{"compound": "amorphous AlON (45.5 at.% Al, 27.3 at.% O and 27.3 at.% N)", "method": "r²SCAN+rVV10", "remark": "a learned potential made the glass; this method failed its lab check; its conductivities tend to be low", "Allen–Feldman thermal conductivity κAF at T = 100 K [W/(m·K)]": 0.582, "Allen–Feldman thermal conductivity κAF at T = 150 K [W/(m·K)]": 0.954, "Allen–Feldman thermal conductivity κAF at T = 200 K [W/(m·K)]": 1.24, "Allen–Feldman thermal conductivity κAF at T = 250 K [W/(m·K)]": 1.45, "Allen–Feldman thermal conductivity κAF at T = 400 K [W/(m·K)]": 1.80, "Allen–Feldman thermal conductivity κAF at T = 500 K [W/(m·K)]": 1.91}